Simulation summary

compound  space group  theory  result
BaC3F  P-3m1, no. 164  r2SCAN, for its lowest face  γs 0.33 J m⁻²; work function 1.32 eV
TlAsTeO6  P-31c, no. 163  r2SCAN, for its lowest face  γs 0.18 J m⁻²; E_vac − E_VBM for this surface 6.51 eV
Mo3W10TaAs  P4/nmm, no. 129  r2SCAN, for its lowest face  γs 0.24 J m⁻²; work function 4.33 eV
In4Zr5  P4/mmm, no. 123  r2SCAN, for its lowest face  γs 1.28 J m⁻²; work function 3.89 eV
Co3LaKGe3  P4/nmm, no. 129  r2SCAN+rVV10, for its lowest face  γs 0.13 J m⁻²; work function 2.21 eV
Ga2Li2Ge2Si10Se2S  P-3m1, no. 164  r2SCAN+rVV10, for its lowest face  γs 0.17 J m⁻²
Ir2Mn3NaAs  P4/nmm, no. 129  r2SCAN, for its lowest face  γs 0.25 J m⁻²; work function 1.99 eV
Ti4C3Te  P63/mmc, no. 194  r2SCAN, for its lowest face  γs 0.08 J m⁻²; work function 4.58 eV
marshite (CuI)  -  r2SCAN+rVV10, for its lowest face  γs 0.25 J m⁻²; E_vac − E_VBM for this surface 5.21 eV
Ga7Ti16C8Cl  P-6m2, no. 187  PBEsol, for its lowest face  γs 0.29 J m⁻²; work function 4.25 eV
Ru3Zr4FeTe4  P-43m, no. 215  r2SCAN+rVV10, for its lowest face  γs 1.90 J m⁻²; E_vac − E_VBM for this surface 3.49 eV
c-BP  -  r2SCAN, for its lowest face  γs 2.08 J m⁻²; E_vac − E_VBM for this surface 5.67 eV
Cs2PbC14Bi6  Pm, no. 6  r2SCAN+rVV10, for its lowest face  γs 0.17 J m⁻²; work function 2.38 eV